{"compound": "ordered W0.5Mo0.5Se2", "space_group": "P-3m1, No. 164", "method": "rev-vdW-DF2", "cell volume per atom [Å³ per atom]": 20.6}
{"compound": "EuCo9In2", "space_group": "P4/mbm, No. 127", "method": "PBE+U", "cell volume per atom [Å³ per atom]": 14.1}